Formula	Space group	Case	Method	Remark	Result
amorphous Al2O3 with 7.2 OH per nm²	-	reaction [C6H6N]* + AlMe2(OiPr) → Me* + [C6H6N]AlMe(OiPr) (AlMe2(OiPr) = isopropoxodimethylaluminium) at a full inhibitor layer of aniline (bound by aniline + OH* → C6H6N* + H2O; 4.5 per nm²), 1.11 nm² cell, gas at 10 Pa	transition-state theory on rev-vdW-DF2//r2SCAN+rVV10	not checked against measurements; a higher saddle may lie on the way; an unconfirmed saddle; one patch of a glass that a learned potential made; the slab has a lower form; with estimated vibrations	log10 of the rate constant of the reaction from the adsorbed state in s⁻¹ (250 °C) -20.3
aqueous wet-etch step in which two HF together break the Si-O bond of the SiO₂ model Si(OSiH₃)₂(OH)-OSiH₃	-	associative route in 1 M pre-associated etchant with 3 extra explicit solvent waters	B3LYP-D4/C-PCM	this method missed its lab check	Gibbs energy rise at 25 °C (between the two points that set ωB97M-V's barrier) 70.5 kJ/mol
gas-phase reaction SiF3(NEtMe) → SiHF3 + MeN=CHMe	-	-	ωB97M(2)//PBE0-D3(BJ)	not checked against measurements	activation enthalpy at 298 K (one step) 298.5 kJ/mol
near-surface diffusion of O away from the bulk in Al/Rh-terminated RhAl(110)	-	oxygen overlayer of 5.3 atoms/nm² (4 per cell), most loosely bound atom migrating from its most stable interstitial site in the top 2.15 Å to its most stable adsorption site, others left adsorbed	RPBE + harmonic transition-state theory on rescaled rev-vdW-DF2 geometries and vibrations	not checked against measurements	log10 of the rate constant in s⁻¹ (200 °C) 12.0; log10 of the rate constant in s⁻¹ (300 °C) 12.1; log10 of the rate constant in s⁻¹ (400 °C) 12.3
transition state of the gas-phase ligand exchange Ni(CH2CHCH2)Cp + Al(CH3)2Cl → NiCpCl + Al(CH2CHCH2)(CH3)2	-	step 1 of 2 along the singlet reaction coordinate	ωB97X-D3(BJ)	spin-contaminated	Al-C distance (bond that the reaction forms) 2.21 Å; Al-C Mayer bond order (bond that the reaction forms) 0.52
clean copper (111) surface	-	reaction [C5H7N2]* + Ru(tmm)(CO)3 → [C5H7N2]Ru(tmm)(CO)2* + CO (Ru(tmm)(CO)3 = tricarbonyl(trimethylenemethane)ruthenium) at a full inhibitor layer of 1,3-dimethylimidazol-2-ylidene (bound by IMe → C5H7N2* + ½ H2; 3.4 per nm²), 1.48 nm² of surface per supercell	r2SCAN+rVV10	not checked against measurements; from a constrained structure, not a true saddle	transition-state energy (relative to the separated reactants) 3.59 eV; activation barrier (from the adsorbed state) 4.07 eV
reaction of [PtCl₂(OH)₄]²⁻ with Cl⁻ and H⁺ in water to give [PtCl₃(OH)₃]²⁻ and H₂O	-	-	r2SCAN-D4/SMD//B3LYP-D4 with 12 explicit outer waters	not checked against measurements, and ωB97M-V/SMD's mean absolute error on binding constants is 1.8 log units	log10 of the equilibrium constant at 25 °C 4.1
amorphous InGaZnO₄ (a-InGaZnO₄)	-	O atom (bonded to 3 In and 1 Zn; 3.24 Å from the defect) at an O vacancy (charge 0; the missing O was bonded to 1 In, 1 Ga and 2 Zn; nearest metals In at 1.7 Å, Zn at 1.9 Å, Zn at 2.1 Å, Ga at 2.6 Å and In at 3.3 Å)	HSE06 on r2SCAN geometries	such values missed their lab check; a learned potential made the glass	quadrupole coupling C_Q of ¹⁷O -2.14 MHz
zinc-blende InSb	F-43m, no. 216	point defect P_{In}	DD-RSH-CAM	an unsure finite-size correction; a charge may not be stable; a lower state may be missing; spin-orbit coupling matters here, and is left out; this method missed its lab check	transition level above valence band (+2/+1) 0.11 eV; transition level below conduction band (+2/+1) 0.33 eV
F on O's site in amorphous Ga-Zn oxide (Ga:Zn = 1:5)	-	at an O site originally bonded to Ga at 1.87 Å, Zn at 2.02 Å, Zn at 2.03 Å, Zn at 2.12 Å	DFT-HSE06	a learned potential made the glass; not checked against measurements; one site in one model	reaction energy of filling the O vacancy (negative if favourable) (from ½F2, charge 0 when empty and +1 when filled, Fermi level at the conduction band minimum) -4.38 eV; reaction energy of filling the O vacancy (negative if favourable) (from ½F2, charge +2 when empty and +1 when filled, Fermi level at the conduction band minimum) -4.47 eV
one Ta atom on free-standing monolayer 1H-MoSe2 with O in place of one Se of the upper face	-	-	r2SCAN+rVV10	not checked against measurements; the atom pulls one of the sheet's from its place; a trap on the path costs more to leave; leaving the opening costs more	barrier to pass through the sheet from where it lands (from above) 0.85 eV; barrier to pass through the sheet from where it lands (from below) 1.81 eV
the gas-phase dissociative electron attachment e⁻ + SnCl2(OtBu) → SnCl2⁻ + OtBu	-	-	ωB97M-V//ωB97X-D3(BJ)	not checked against measurements	thermochemical threshold energy at 0 K -0.19 eV
gas-phase reaction TaEt → Ta + Et	-	-	CCSD(T)//PBE0-D3(BJ)	spin-orbit coupling is treated only roughly	bond dissociation enthalpy at 298 K 190.6 kJ/mol
the reaction TiCl4(g) + 3 SiH3N(CH3)2(g) → TiSi(s) + 3 HN(CH3)2(g) + 2 SiCl2(g) + 3 H2(g)	-	-	rev-vdW-DF2	this method missed its lab check, putting depositions too far uphill	electronic reaction energy 3.46 eV; reaction free energy with each gas at 1 bar (200 °C) 1.05 eV; reaction free energy with each gas at 1 bar (300 °C) 0.55 eV; reaction free energy with each gas at 1 bar (400 °C) 0.05 eV
molybdenite (MoS₂)	P6₃/mmc, no. 194	molybdenum-site vanadium, μ_i = μ_i(pure element) for every species	DFT-HSE06	a hybrid suits this metal reservoir poorly; not checked against measurements	formation energy with Fermi level in mid gap -0.59 eV; most stable charge with Fermi level in mid gap -1 e; formation energy with Fermi level at valence band top (charge 0) -0.03 eV; formation energy with Fermi level at valence band top (charge -1) 0.14 eV
gas-phase reaction Ti(N(CH3)2)2Cl2 → Ti(N(CH3)2)Cl2 + N(CH3)2	-	-	a collision-limit estimate on CCSD(T)//PBE0-D3(BJ) with Lindemann falloff	not checked against measurements	log10 of an upper bound on the rate constant in s⁻¹ (300 °C, in 100 Pa of N2) -10.6
amorphous HfO₂ with 6.7 OH/nm²	-	reaction O-H* + Ru(EtCp)2 → O-Ru(EtCp)* + EtCpH (Ru(EtCp)2 = bis(ethylcyclopentadienyl)ruthenium) at a full inhibitor layer of butanethiol (bound by BuSH + OH* → C4H9S* + H2O; 3.3 per nm²), 1.19 nm² supercell, gas pressure 10 Pa	transition-state theory on r2SCAN+rVV10	not checked against measurements; from a constrained structure, not a true saddle; one patch of a glass that a learned potential made; with estimated vibrations	Arrhenius activation energy of the reaction from the adsorbed state (250 °C) 1.66 eV; log10 of the prefactor of the reaction from the adsorbed state in s⁻¹ (250 °C) 12.5; log10 of the rate constant of the reaction from the adsorbed state in s⁻¹ (250 °C) -3.6; log10 of the reverse rate constant in s⁻¹ (250 °C) 9.7; log10 of the reaction probability per collision (250 °C) -15.1
alpha-quartz SiO₂	P3₂21, no. 154	point defect Pt_{Si}	DFT-r2SCAN	this charge state isn't settled	Bader charge of the Pt atom (defect charge +1) 1.71 e
AlN(10-10) with all outermost Al and N atoms singly capped by F and H respectively	-	etch step *AlF + HF(g) → *AlF-F + H (on 1 N) (HF splitting its H-F bond), simulation box with 0.93 nm² in-plane area	r2SCAN+rVV10	the saddle covers only a later part of the step	zero-point correction to the activation barrier (from the adsorbed state) -0.06 eV; zero-point correction to the transition-state energy (relative to the separated reactants) 0.01 eV
Si(100)(2×1)-H, one H atop each dimer atom	-	etch step H2O2(g) → H2O (near the surface, with no covalent bond to it) + O (on its neighbour Si and the site's own Si), with the surface's Si-Si (the named bond) parted (the first reaction of H2O2 near the Si-Si back bond of (*Si)2Si(OH)2; once the site has reacted with 1 H2O), periodic surface cell, 1.18 nm² in area	RPBE//r2SCAN+rVV10	r2SCAN+rVV10 missed its lab check on barriers; another bond may react more easily	activation barrier (from the adsorbed state) 0.80 eV; transition-state energy (relative to the separated reactants) 0.63 eV; reverse barrier 5.36 eV
aqueous [TiCl2(H2O)4]²⁺	-	octahedral, singlet	B3LYP-D4/C-PCM with no outer waters	-	highest harmonic wavenumber 3785 cm-1
Co(CH₂CHCH)(CO)₃ on Co/Si-terminated CoSi(100) with 3.8 preadsorbed CO per nm²	-	slab area 1.56 × 10⁻¹⁴ cm² per cell	optB88-vdW//rev-vdW-DF2	the same calculation in rev-vdW-DF2 missed its lab check on clean surfaces	formation energy (against Co(s), CH4(g), H2O(g) and H2(g)) 6.61 eV; change in adsorption energy from the clean surface (positive if weaker) -0.16 eV
amorphous Ga2O3	-	Ga atom (bonded to 5 O at 1.87 to 2.06 Å), defect-free, quenched sample 3	DFT-r2SCAN	such values missed their lab check; a learned potential made the glass	quadrupole coupling C_Q of ⁷¹Ga 10.7 MHz; field-gradient asymmetry η 0.84
the reaction Co(iPr-dad)2* → Co(iPr-dad)* + iPr-dad* on Si-terminated CoSi2(111) precovered with 4.0 I per nm²	-	1.49 nm² cell, iPr-dad: 1,4-diisopropyl-1,4-diazabutadiene	harmonic transition-state theory on optB88-vdW//rev-vdW-DF2	the same calculation in rev-vdW-DF2 missed its lab check on clean surfaces' barriers; the path may rise further; only an estimate, as no saddle converged; may be too fast, as any rise to the separated fragments isn't counted	log10 of the forward rate constant in s⁻¹ (200 °C) -4.9; log10 of the forward rate constant in s⁻¹ (300 °C) -1.8; log10 of the forward rate constant in s⁻¹ (400 °C) 0.3; log10 of the reaction probability per collision from the gas (300 °C, if the layer doesn't block it) -9.4
gaseous LaMe2(OH)	-	name: hydroxodimethyllanthanum	ωB97M-V without VV10//ωB97X-D3(BJ)	-	dipole moment 4.54 D
amorphous indium gallium zinc oxide with an atomic ratio of In:Ga:Zn = 3:1:2	-	O atom (neighbours Zn at 2.00 Å (which has 4 O), In at 2.13 Å (5 O), In at 2.14 Å (6 O); H at 2.27 Å; 2.27 Å from the defect) at interstitial H (charge 0; as H on metal; nearest metals Zn at 1.9 Å, In at 2.1 Å, In at 2.4 Å, Zn at 2.8 Å and In at 3.3 Å)	HSE06 on r2SCAN geometries	a learned potential made the glass; the structure isn't a minimum in HSE06; this form is never the stable one in HSE06	isotropic ¹⁷O hyperfine coupling -37.0 MHz; principal ¹⁷O hyperfine value (smallest in size) -6.0 MHz; principal ¹⁷O hyperfine value (middle in size) -7.0 MHz; principal ¹⁷O hyperfine value (largest in size) -98.0 MHz
gas-phase protolysis Pt(CH3)3Cp + CH3OH → Pt(CH3O)(CH3)2Cp + CH4	-	-	ωB97X-D3(BJ)	-	reaction entropy at 298 K and 1 bar -43.0 J/(mol K); zero-point contribution to the reaction enthalpy -3.6 kJ/mol
gas-phase DEA reaction SiH₂F₂ + e⁻ → SiH₂F⁻ + F	-	-	CCSD(T)//ωB97X-D3(BJ)	not checked against measurements	thermochemical threshold energy at 0 K 5.40 eV
bond scission of adsorbed CH₃C(C)C(CH)(CH₃)O that gives CH₃C(C)C(C)(CH₃)O* and H* on ruthenium (0001)	-	-	harmonic transition-state theory on rev-vdW-DF2	this method missed its lab check on barriers	log10 of the forward rate constant in s⁻¹ (200 °C) 11.3; log10 of the forward rate constant in s⁻¹ (300 °C) 11.7; log10 of the forward rate constant in s⁻¹ (400 °C) 11.9; log10 of the backward rate constant in s⁻¹ (300 °C, per site at unit coverages) 7.5
Sn_Ta substitutional defect in amorphous TaN	-	site average	PBEsol on r2SCAN geometries	not checked against measurements; a learned potential made the glass; some hops differ from the host atom's; only 1 site gave a value; sites were chosen for an easy hop of the host's atom	binding energy to a neighbouring Ta vacancy (positive if they attract) 2.20 eV; activation energy of the vacancy hop relative to Ta's own (barrier difference less binding) -1.98 eV
bimolecular gas-phase abstraction step CH₃ + GeCl₄ → CH₃Cl + GeCl₃	-	-	PW6B95-D3(BJ)//ωB97X-D3(BJ)	the same calculation in ωB97M-V missed its lab check on activation energies	activation enthalpy at 298 K (from separated reactants, doublet path) 52.9 kJ/mol
borophosphosilicate glass with three B and two P to 14 Si (modelled as Si28B6P4O75)	-	reaction P=O + H2O → P(OH)-OH of one molecule with one P=O bond, at one 1.46 Å bond picked for a low transition state, with the attacked P bonded to 4 O, and the double bond's O to 1 P, at the transition state	r2SCAN+rVV10	the glass is a bond-switching model; other bonds change too; a higher saddle may lie on the way	imaginary wavenumber with the rest of the glass held still 619 cm-1; distance from the attacked P to the double bond's O 1.52 Å; distance from the attacked P to the molecule's O 2.61 Å; distance from the molecule's O to the transferred H 1.31 Å; distance from the double bond's O to the transferred H 1.16 Å